DFT results

G0W0@r2SCAN + r2SCAN relaxation energies predicts that a Pt substitutional on Si in 4H-carborundum (on the 2b site with 4 C neighbours at a mean 1.89 Å) (remark: spin-orbit coupling matters here, and is left out; less sure for a partly filled d or f shell; the host's gap may be too narrow; not converged with the cell's size; not checked against measurements) has a (2+/1+) level relative to the valence band maximum of 0.73 eV.